Calculations on Mn₂ZnS₃ [C2/c, No. 15] with PET-OMat-S (machine-learned potential) (remark: not the ground state) yield a volume of 17.2 Å³ per atom.

With GGA-PBE, we obtain for dolomite-type MgCdC₂O₆ [R3̄, No. 148] (+1.8% [11̄00]/[0001] shear strain) a static dielectric constant of 8.3.